formula & space group & system & theory & remark & result \\
\hline
SiHCl3(ads) → SiCl3(ads) + H(ads) on Si-terminated Mo3Si(110), N(CH3)2-precovered at 3.7 nm⁻² & - & simulation cell of 1.35 nm² in the surface plane & harmonic transition-state theory on rev-vdW-DF2 & this method missed its lab check on clean surfaces' barriers; the layer rearranges into a higher form than its reference, and a lower one may exist; the search may have missed a lower arrangement of the layer; may be too fast, as any rise to the separated fragments isn't counted & log10 of the forward rate constant in s⁻¹ (200 °C) 5.7; log10 of the forward rate constant in s⁻¹ (300 °C) 6.8; log10 of the forward rate constant in s⁻¹ (400 °C) 7.5 \\
polar Pca2₁ phase of ZrO2 with 6.25 cat.% Zn and 6.25 cat.% W & - & zero pressure, single Zr28Zn2W2O64 SQS realization, uniform (no nucleation or domain walls) switching through the tetragonal phase & DFT (r2SCAN) & not checked against measurements & switching barrier 21.3 meV per formula unit; energy of the reversed state relative to the start, with the dopants left in place -2.8 meV per formula unit; spontaneous polarization (half the charge switched along c) 49.0 μC/cm² \\
decomposition of surface-bound HCHO to surface-bound HCO and H on Ru(0001) with 2.9 coadsorbed CH2CHCH2 per nm² & - & simulation cell of 1.02 nm² in the surface plane & harmonic transition-state theory on RPBE//rev-vdW-DF2 & an adsorbed state may be short-lived & log10 of the backward rate constant in s⁻¹ (300 °C, per site at unit coverages) 9.0 \\
alpha-quartz germania & - & hafnium–hydrogen defect pair (Hf_{Ge}–H_{i}), charge 0, spin 1/2, about C1 symmetry, nucleus: Ge with 4 O at 1.76 to 2.18 Å, with the most spin & DD-PBE0 on HSE06 geometries & this charge is never the stable one; the isotropic part lacks core polarization & isotropic ⁷³Ge hyperfine coupling a -571 MHz; axial ⁷³Ge hyperfine coupling b (A∥ = a + 2b) -16.2 MHz \\
AlH(CH3) adsorbate on Al-terminated Al3Ti(110) bearing 10.0 Cl atoms nm⁻² & - & simulation cell of 1.4 nm² in the surface plane & r2SCAN+rVV10//rev-vdW-DF2 & the same calculation in rev-vdW-DF2 missed its lab check on clean surfaces; the surface itself rearranges; the layer rearranges into a lower form than its reference; an adsorbed state may be short-lived; may include a further rebuilding of the surface; it binds differently on the clean surface & change in adsorption energy from the clean surface (positive if weaker) 0.52 eV \\
the aqueous reaction H2O2 + SiH3(OH) → H2O + SiH2(OH)2 & - & undissociated molecules at 1 mol/L in pure water, no explicit solvent & ωB97M-V/SMD//B3LYP-D4 & checked against only a few measurements & Gibbs energy of reaction at 25 °C -441.7 kJ/mol; electronic energy of reaction -459.1 kJ/mol \\
amorphous In-Ga-Zn oxide (In:Ga:Zn = 1:2:1) & - & O atom (bonded to 1 In, 2 Ga and 1 Zn at 1.92 to 2.15 Å), defect-free, quenched sample 8 & HSE06 on r2SCAN geometries & such values missed their lab check; a learned potential made the glass; the sign means little, as η is near 1 & quadrupole coupling C_Q of ¹⁷O 1.62 MHz \\
Si at a subsurface interstitial site of W(100) & - & Si in its lowest-energy position at 2.15–4.3 Å depth, 1.2 atoms nm⁻² & rev-vdW-DF2 & metastable, as a structure with a displaced host atom lies over 1 eV lower & largest displacement of a host atom 0.58 Å; strain energy of the host lattice 5.49 eV \\
zincblende BP & F-43m & Er substitutional on B & r2SCAN with HSE06 band edges & not converged with the cell's size & zero phonon line (electron capture at charge +1) 1.55 eV; relaxation energy (electron capture at charge +1) 0.15 eV; mean phonon energy (electron capture at charge +1) 53 meV; lower bound on the Huang Rhys factor (electron capture at charge +1) 2.8; classical barrier to nonradiative capture (electron capture at charge +1) 3.24 eV; emission width at 300 K (electron capture at charge +1) 0.24 eV \\
cleavage of the Si-N bond in Si(NH2)2(OH)-NH2 (Si3N4 cluster model) by aqueous HF in the presence of H3PO4 & - & associative route in 1 M pre-associated etchant with 3 extra explicit solvent waters & B3LYP-D4/C-PCM & this method missed its lab check; ωB97M-V's Si-N barriers are far below those from measured etch rates & Gibbs energy rise at 25 °C (between the two points that set ωB97M-V's barrier) 36.1 kJ/mol \\
non-crystalline In-Zn oxide of metal composition In:Zn = 5:1 & - & O atom (bonded to 2 In and 2 Zn; 3.73 Å from the defect) at interstitial H (charge -1; as a hydroxyl; nearest metals Zn at 2.5 Å, In at 2.6 Å, In at 2.9 Å, In at 2.9 Å and In at 3.0 Å) & LAK on r2SCAN geometries & such values missed their lab check; a learned potential made the glass; it may ionize in a larger cell; metals trap two of the electrons, and in HSE06 such forms are almost never as stable as charge +1 & quadrupole coupling C_Q of ¹⁷O 2.34 MHz \\
4H-silicon carbide & - & chlorine–magnesium defect pair (ClC–MgSi), 4H polytype, charge 0, spin 1/2, on the hexagonal site of C and the quasi-cubic site of Si, about C1 symmetry, nucleus: C with 4 Si at 1.83 to 1.90 Å, 1.83 Å from the atom with the most spin, the lower in isotropic coupling's size of 2 such & r2SCAN on HSE06 geometries & - & net spin on the atom (in its Voronoi cell) 0.028 electrons \\
wurtzite-phase GaN(0001) layer between two vanadium (110) contacts held at the same potential & - & 8 cation planes thick, bcc V strained to fit the film, single domain, planes counted from the interface that the polarization points away from & r2SCAN+rVV10 & not checked against measurements; an interface reacted & mean cation Bader charge in cation plane 1 0.89 e; mean cation Bader charge in cation plane 2 1.61 e; mean cation Bader charge in cation plane 3 1.62 e; mean cation Bader charge in cation plane 4 1.62 e; mean cation Bader charge in cation plane 5 1.62 e; mean cation Bader charge in cation plane 6 1.62 e \\
bilayer of SnSSe (S-Sn-Se from the bottom) on GaSe with its upper layer shifted 5/12 of the cell's long diagonal from AbbA AcB stacking & - & A/B/C positions listed from the lowest plane, anions capitalized, commensurate cell from straining to a common lattice, AbbA BaC is at 1/3 & r2SCAN+rVV10 & not checked against measurements & energy relative to AbbA BaC stacking 8.83 meV per unit cell; interlayer spacing between the facing atomic planes 3.233 Å; electrostatic potential step (vacuum above minus below) 225.7 mV \\
hydroxylated wurtzite ZnO(0001) (5.6 bridging OH/nm²) & - & surface O atom (bonded to 2 H and Zn; donating 2 H bonds to O; 0.6 Å above the adsorbate-free surface's top heavy atom) beside reacted Si2Cl6 (split into Cl5Si2 (on O) and Cl (on Zn)), surface coverage 0.92 nm⁻² & PBEsol ΔSCF on r2SCAN+rVV10 geometries & its lab check passed, but had no case like this; the slab has an unscreened polarization field; the slab's own field lowers the top's lines by roughly 0.2 eV against the substrate's; other products may be lower & core-level O 1s binding energy (from the vacuum level of the adsorbate-free surface, calibrated to one measured line) 535.90 eV; core-level O 1s binding-energy shift (relative to the substrate's own line) 2.38 eV \\
a shorted capacitor of tetragonal (P4mm) PbTiO3 (001) on SrO-ended SrRuO3(001) and under Ag(001) & - & 17 cation planes thick, ending in TiO2, cubic perovskite SrRuO3 and fcc Ag strained to fit the film, abrupt single-domain model, polarized away from the top interface, planes counted from the interface that the polarization points away from & r2SCAN+rVV10 & not checked against measurements; the top electrode is strained by up to 5.0% & mean cation Bader charge in cation plane 13 2.31 e; mean cation Bader charge in cation plane 14 1.43 e; mean cation Bader charge in cation plane 15 2.30 e; mean cation Bader charge in cation plane 16 1.43 e; mean cation Bader charge in cation plane 17 2.27 e \\
hafnium nitride & Fm-3m, no. 225 & palladium diffusion by exchange with a vacancy, substitutional on the N site, paired with a N vacancy, chemical potentials limited by the elemental phases or spontaneous vacancy formation, competing compounds neglected & PBEsol on r2SCAN geometries & the same calculation in r2SCAN missed its lab check; diffusion in real samples may be far faster & activation energy of diffusion with equilibrium vacancies (Hf-rich) 3.35 eV; activation energy of diffusion with equilibrium vacancies (N-rich) 5.24 eV \\
Cu(100) (clean surface) & - & C atom (bonded to O and Mo; one of 4 alike) of intact adsorbed Mo(CO)6, surface coverage 0.99 nm⁻² & r2SCAN ΔSCF on r2SCAN+rVV10 geometries & not checked against measurements; at best metastable, as a reacted form is lower & core-level C 1s binding-energy shift (relative to C bonded to O and Mo in gaseous hexacarbonylmolybdenum, after adding the adsorbate-free surface's work function) -2.64 eV; initial-state part of the C 1s shift (relative to C bonded to O and Mo in gaseous hexacarbonylmolybdenum, after adding the adsorbate-free surface's work function) 0.17 eV; final-state (screening) part of the C 1s shift (relative to C bonded to O and Mo in gaseous hexacarbonylmolybdenum, after adding the adsorbate-free surface's work function) -2.81 eV \\
otherwise clean GaAs(111)A-2x2 & - & reaction C(CH3)3* → H* + CH2C(CH3)2(g) (β-hydride elimination; the group's β H atom goes to a surface As atom that is bonded to its site) at two bonded surface atoms (Ga-C(CH3)3 and bare As), 1.66 nm² slab cell & rev-vdW-DF2//r2SCAN+rVV10 & not checked against measurements & reaction energy (to the separated products) 1.84 eV; reaction energy (to the adsorbed products, before desorption) 1.71 eV; desorption energy of the gaseous product 0.14 eV \\
reaction Ni(CH2CHCH2)(Cp)* → Ni(CH2CHCH2)* + (Cp)* on Ni-terminated δ-Ni2Si(100) (axes b < a < c) precovered with 13.4 Si per nm² & - & simulation cell of 1.05 nm² in the surface plane & rev-vdW-DF2 & this method missed its lab check on clean surfaces' barriers; DFT didn't follow the whole path; it binds differently on the clean surface & energy of the transition state less that on the clean surface, both relative to the gas 1.19 eV \\
α-cristobalite SiO2(101) surface with 4.9 single silanol groups/nm² & - & reaction O-H* + SiH3(NEt2) → O-SiH3* + HNEt2 (first ligand exchange), periodic cell with a 1.63 nm² cross section & HSE06-D3(BJ)//r2SCAN+rVV10 & - & lowest unoccupied level of the slab (after the step, with any gaseous product gone, relative to vacuum) -1.30 eV \\
excess helium atom in a-Ru50Ta50 & - & single cell, highest saddle of the easiest percolating path, neighbours Ta 1.81, Ta 2.08, Ru 2.27 Å, no ZPE & DFT (r2SCAN) & not checked against measurements; for H in metallic glasses such barriers are mostly above the measured ones; a learned potential made the glass & activation energy of permeation (per atom, from He gas) 4.09 eV; activation energy of diffusion 1.70 eV \\
a single Mg adatom on Re(0001) & - & - & DFT (PBEsol) & the same calculation in r2SCAN+rVV10 missed its lab check on metal adatoms & adsorption energy from the free atom (negative if bound) -2.441 eV \\
the third transition state in the aqueous cleavage of the Si-Si bond of Si(OH)3-SiH(SiH3)2 (a cluster model of silicon) by F⁻ & - & 3 further explicit waters, etchant at 1 mol/L, associative path; at this point: H transfer & ωB97M-V/SMD//B3LYP-D4 & - & intrinsic atomic orbital charge on the central Si 1.96 e; intrinsic atomic orbital charge on the leaving Si -0.21 e \\
amorphous multicomponent oxide with In, Ga and Zn cations in a mole ratio of 3:2:1 & - & O atom (bonded to 3 In and 1 Ga; 3.57 Å from the defect) at an O vacancy (charge 0; the missing O was bonded to 3 In and 1 Ga; nearest metals Ga at 1.6 Å, In at 2.0 Å, In at 2.6 Å, In at 2.6 Å and In at 3.6 Å) & DFT (r2SCAN) & not checked against measurements; a learned potential made the glass; with the core hole its sign may differ & initial-state O 1s binding-energy shift (relative to its element's mean in the defect-free film) 0.57 eV; initial-state O 1s binding-energy shift (relative to the same atom without the defect) 0.03 eV \\
alpha-Al2O3 & R-3c & Ni on Al's site, charge -1, spin 1, about C3 symmetry, nucleus: Ni with 6 O at 1.98 to 2.07 Å, part of the defect and with the most spin & hybrid DFT (HSE06) & transition-metal guests' couplings missed their lab check; the orbital term is left out, and may be large & axial ⁶¹Ni hyperfine coupling b (A∥ = a + 2b) 2.42 MHz \\
baddeleyite-type hafnia & - & zirconium–nitrogen defect pair (Zr_{Hf}–N_{i}), charge 0, spin 1/2, about C1 symmetry, nucleus: Zr with 7 O at 2.05 to 2.32 Å and 1 N at 2.73 Å, part of the defect, 2.73 Å from the atom with the most spin & hybrid DFT (HSE06) & this charge is never the stable one; the isotropic part is numerically unsure by about 3 MHz; the isotropic part lacks core polarization & isotropic ⁹¹Zr hyperfine coupling a 6.63 MHz \\
a free-standing (001) film of 6 cation layers cut from monoclinic (P21/c) ZrO2 & - & 2×1 cell, bare, doped with 1 Al for Zr and 1 F for O per 54 Å² cell, dopants in the middle layers & one-shot HSE06 on r2SCAN+rVV10 orbitals and geometries & not checked against measurements & solution energy (taking up corundum and HF and giving off monoclinic ZrO2 and H2O) 0.313 eV per Al \\
LaCl3(10-10) & - & ligand transfer Cl* + HCOOH → HCOO* + HCl, which hands HCOO to a top La atom (originally bonded to 8 Cl), lateral cell area of 1.96 nm² & transition-state theory on rev-vdW-DF2//r2SCAN+rVV10 & r2SCAN+rVV10 missed its lab check on barriers & log10 of the rate of crossing the barrier in s⁻¹ (from the gas at 1 Torr, per free site, 150 °C) -1.2; log10 of the rate of crossing the barrier in s⁻¹ (from the gas at 1 Torr, per free site, 250 °C) -0.8; log10 of the rate of crossing the barrier in s⁻¹ (from the gas at 1 Torr, per free site, 350 °C) -0.4; log10 of the rate constant of crossing the barrier in s⁻¹ (from the adsorbed state, 150 °C) -1.0; log10 of the rate constant of crossing the barrier in s⁻¹ (from the adsorbed state, 250 °C) 1.6; log10 of the rate constant of crossing the barrier in s⁻¹ (from the adsorbed state, 350 °C) 3.3 \\
cation-deficient rocksalt ZnO with 2.08% Ce and 2.08% compensating vacancies on the cation sublattice & - & fully relaxed Zn46CeO48 supercell, one special quasi-random structure & HSE06 on r2SCAN+rVV10 geometries & not checked against measurements & highest filled level relative to the wurtzite phase's (aligned at the anions) -0.06 eV; lowest empty level relative to the wurtzite phase's (aligned at the anions) 0.24 eV \\
SiMe3(NHSiMe3) adsorbed on a free monolayer of WSe2 & - & not dissociated, surface concentration 0.66E14 cm-2 & HSE06-D3//r2SCAN+rVV10 & not checked against measurements & adsorption energy (negative if bound) -0.92 eV \\
cubic indium phosphide & F-43m, no. 216 & nitrogen–oxygen defect pair (NP–OP), charge +1, Cs symmetry, atom: the defect's O, with 3 In as neighbours & DFT (r2SCAN) & the structure may be metastable in r2SCAN & single-atom (Einstein) wavenumber (stiffest axis, with all other atoms held) 381 cm-1; single-atom (Einstein) wavenumber (middle axis, with all other atoms held) 380 cm-1; single-atom (Einstein) wavenumber (softest axis, with all other atoms held) 216 cm-1 \\